Calculated properties

When a cluster of 3 Cu atoms on the 2×1-reconstructed Si(100) surface with one Cl adsorbed on each dimer atom (not reacted with the substrate) is calculated with DFT (PBEsol) (remark: the same calculation in r2SCAN+rVV10 missed its lab check; an atom lies within the surface; rests on an intact structure that is metastable against reacting with the surface; the flat form isn't level), the energy of the heaped or upright form less the flat-lying form is 0.27 eV.
When a cluster of 4 W atoms on α-cristobalite SiO₂(101) with 4.9 surface F per nm² (not reacted with the substrate) is calculated with HSE06+D3(BJ)//r2SCAN+rVV10 (remark: the same calculation in r2SCAN+rVV10 missed its lab check; a much lower form may have been missed; rests on an intact structure that is metastable against reacting with the surface), the energy of the heaped or upright form less the flat-lying form is -0.94 eV.